Simulation summary

[DFT (PBEsol)] lithium indium gallium selenide (LiInGa4Se8) (P-42m): lowest optical phonon at the zone centre (negative if imaginary) = 40.61 cm⁻¹
[PET-OMat-S+D3(BJ) (machine-learned potential)] Sn2Ti2S5Se3 (P3m1): lowest optical phonon at the zone centre (negative if imaginary) = 17.45 cm⁻¹